First-principles data

According to Meep, on r2SCAN+U with the gap of HSE06, pyrochlore Lu2V2O7 (Fd-3m) has a WGP extinction ratio at 365 nm of 2.4 dB and an optical transmission through the wire-grid polarizer (WGP) at 365 nm of 91 %.
According to r2SCAN, keithconnite (Pd<sub>20</sub>Te<sub>7</sub>) has a width of the hyperbolic energy window of 0.00 eV, a metric chroma (C*) of 4, a lightness index L* of 77, a colour coordinate a* of 1, a b* (yellowness/blueness) of 4 and a lowest of the three principal plasma energies of 2.37 eV.
According to a learned potential, in random cells that it relaxed and DFT didn't, the Zr-Sn compound Zr<sub>8</sub>Sn (Cmcm, no. 63) (pair: Sn Zr) has a MLIP ordering energy (MLIP-relaxed cells, no DFT relaxation) of 32 meV per atom.
According to r2SCAN, Pd4Sn (I4/m) has a ΔH<sub>f</sub> of -0.41 eV/atom.
According to PBEsol, CaSc<sub>3</sub>AsSe<sub>3</sub> (Pm-3m, no. 221) has a mean atomic volume of 20.8 A^3/atom.
At the r2SCAN level, Mg2V4O9 (C2/c) shows a calculated E<sub>g</sub> of 0.00 eV.
According to r2SCAN, the Y-Mg-Ni-Al compound Y<sub>16</sub>Mg<sub>3</sub>Ni<sub>4</sub>Al (R3m, no. 160) has a mean atomic volume of 26.5 A^3/atom.
According to r2SCAN, Ce<sub>2</sub>Sb (cerium antimonide) (I4/mmm, no. 139) has a ρ of 7.15 g cm⁻³, a formation energy with respect to competing phases of -19 meV per atom, a cohesive energy E<sub>c</sub> of 4.49 eV/atom and a total density of states (TDOS) at E<sub>F</sub> of 1.36 per eV per atom.
At the r2SCAN+DMFT at 600 K with no U on the anions, paramagnetic, from the conductivity under 0.5 eV level, Ti<sub>10</sub>O<sub>13</sub> (titanium oxide) (C2/m, no. 12) shows a ħω_p (DMFT, σ(ω) integrated from 0 to 0.5 eV) of 4.50 eV.
At the r2SCAN level, a (118) slab of Ta-Ga compound TaGa<sub>2</sub> (I4<sub>1</sub>/amd, no. 141) shows a WF of 4.44 eV.
According to r2SCAN, Ta<sub>5</sub>N<sub>6</sub> (tantalum nitride) (P6<sub>3</sub>/mcm, no. 193) has a shear modulus of 178.6 GPa and an elastic modulus of 449 GPa.
According to harmonic phonons (r2SCAN+U, with PBEsol+U's Born charges), PdCrSbO<sub>6</sub> (P4<sub>2</sub>nm, no. 102) has a minimum Γ-point optical phonon frequency using r2SCAN with a Hubbard U correction (imaginary modes negative) of 73 cm-1, a max. phonon frequency at q = 0 (r2SCAN+U, without NAC) of 764 cm-1, a r2SCAN+U frequency of the lowest cell-doubling zone-boundary phonon (imaginary modes listed as negative) of 74 cm-1, a r2SCAN+U most negative phonon frequency (0 if no imaginary modes) of 0 cm-1, a highest r2SCAN+U phonon frequency of 774 cm-1 and a r²SCAN+U mean phonon frequency ⟨ω⟩ of 416 cm-1.
At the r2SCAN level, Ba<sub>2</sub>BiIrO<sub>6</sub> (barium bismuth iridium oxide) (R-3, no. 148) shows a ρ of 8.39 g cm⁻³, a formation energy with respect to competing phases of 20 meV per atom and a cohesive energy E<sub>c</sub> of 4.96 eV/atom.
According to HSE06 with independent particles, Cs<sub>2</sub>KCrCl<sub>6</sub> (cesium potassium chromium chloride) (Fm-3m, no. 225) has a constringence from HSE06 hybrid-functional bands of 31.5, an independent-particle optical dielectric constant from the HSE06 band structure of 2.83 and an α<sub>HSE06</sub>(193 nm) of 55.35 per μm.
According to r2SCAN, a (211) slab of Nb-Fe-Al compound Nb<sub>6</sub>FeAl (Pm-3, no. 200) has an E<sub>surf</sub> of 2.36 J/m².
According to r2SCAN+rVV10, GeTe (Pnma, no. 62) has a ρ of 5.87 g cm⁻³, a formation energy with respect to competing phases of 57 meV per atom and a cohesive energy E<sub>c</sub> of 3.29 eV/atom. Experimentally, GeTe (R3m) has a density of 6.2 g/cm³ and a cohesive energy of 589 kJ/mol, or 3.05 eV per atom (heats of formation).
According to r2SCAN0, Rb3YF6 (I4/mmm) has a high-frequency dielectric constant ε<sub>∞</sub> of 1.81, a lowest optical phonon frequency at Γ of -114 cm-1 and a highest optical phonon frequency for q → 0 including the nonanalytic term of 502 cm-1.
At the r2SCAN level, the Li-Pd compound LiPd (P-6m2, no. 187) shows a shear modulus of 36 GPa and an elastic modulus of 94 GPa.
At the Boltzmann equation in r2SCAN+rVV10 level, chalcopyrite ZnSiP<sub>2</sub> shows a proportion of κ<sub>L</sub> due to wave-like phonon tunnelling at 300 K (Boltzmann equation, r2SCAN) of 0.55 %, a lattice thermal conductivity anisotropy ratio κ<sub>max</sub>/κ<sub>min</sub> at 300 K (BTE, r2SCAN) of 1.00, a r2SCAN BTE phonon thermal conductivity κ<sub>ph</sub> in the direction of poorest heat conduction at 300 K of 28.71 W m⁻¹ K⁻¹, an average frequency-normalised phonon linewidth at 300 K (Boltzmann transport, r2SCAN) of 0.63 %, a BTE-calculated mean phonon thermal conductivity κ<sub>ph</sub> at 300 K using the r²SCAN functional of 28.79 W m⁻¹ K⁻¹ and an average lattice thermal conductivity at 300 K for a grain size of 20 nm (r2SCAN+rVV10) of 3.61 W m⁻¹ K⁻¹.
At the r2SCAN+U level, AgUF<sub>6</sub> (silver uranium fluoride) (P4<sub>2</sub>/mcm, no. 132) shows a K<sub>0</sub> of 39 GPa.
At the HSE06, on the structure from r2SCAN+rVV10 level, Pd<sub>3</sub>P<sub>2</sub>S<sub>8</sub> (P-3m1, no. 164) shows an optical dielectric constant ε<sub>∞</sub> calculated with HSE06 of 5.78.
According to r2SCAN, Mg2GeO4 (P-3m1) has a ΔH<sub>f</sub> of -2.50 eV/atom.
According to r2SCAN+rVV10, the Li-Cd-In compound Li<sub>3</sub>Cd<sub>2</sub>In<sub>3</sub> (R3m, no. 160) has a K<sub>0</sub> of 43 GPa.
At the r2SCAN level, a (112) slab of Zr-Al compound Zr<sub>5</sub>Al<sub>3</sub> (I4/mcm, no. 140) shows an E<sub>surf</sub> of 1.87 J/m².
At the r2SCAN+rVV10 level, CaMgS2 (R-3m) shows a K<sub>0</sub> of 71 GPa.
According to PBEsol+DMFT at 600 K with no U on the anions, paramagnetic, at long wavelengths, Ba<sub>3</sub>Fe<sub>2</sub>WO<sub>9</sub> (barium iron tungsten oxide) (P6<sub>3</sub>/mmc, no. 194) (double counting: following, bands: pbesol, kelvin: 600, wavelength: 633) has a n(ω→0) from DMFT of 2.237.
According to r2SCAN, PrRu2SiC (Cmcm, #63) has a mean atomic volume of 15.8 A^3/atom.
At the r2SCAN level, rock-salt ZnS shows a K<sub>0</sub> of 98 GPa. In experiments on it, the bulk modulus is 103.6 GPa (6-coordinate, high-pressure phase).
According to Meep, on r2SCAN+rVV10, PrNi2Sn2 (I4/mmm) (gap: HSE06) has a mask's best-focus shift between two pitches of 8.8 nm and an image contrast of the mask's dense lines of 92.4 %.
At the r2SCAN level, the Fe-Ga-Al compound FeGaAl (Pmmm, no. 47) shows a K<sub>0</sub> of 110 GPa.
According to ensemble Monte Carlo (on r2SCAN's valleys corrected by HSE06, with an input set by hand), Mg<sub>3</sub>CdSe<sub>4</sub> (magnesium cadmium selenide) (P-43m, no. 215) (bands: hse06, direction: fastest, kelvin: 300, field: 100, length: 50, screening: 0.131) (remark: with an input chosen by hand) has a peak drift velocity v<sub>p</sub> of electrons of 1.80 10⁷ cm/s, a field E at which electron v<sub>d</sub> reaches 90% of v<sub>max</sub> of 96 kV/cm, a field strength at which the electron drift velocity v<sub>d</sub> peaks of 120 kV/cm, an electron drift velocity reduction from E<sub>peak</sub> to 2E_peak of 30 %, a drift velocity of electrons in an electric field of 100 kV/cm of 1.67 10⁷ cm/s and an average energy per electron in an electric field of 100 kV/cm of 0.225 eV.
According to r2SCAN, with independent particles, the Co-Ni compound Co<sub>2</sub>Ni<sub>3</sub> (I4/mmm, no. 139) has an extinction coefficient κ of the film at a wavelength of 193 nm of 1.76, a real part of the film's complex refractive index at 193 nm of 1.68 and a thickness giving an optical density (OD) of 3 at a wavelength of 193 nm of 61 nm.